PET-MAD-S 1.6+D3(BJ) (machine-learned potential) predicts that LuHAt2 (P63/mmc) has an incompressibility of 34 GPa.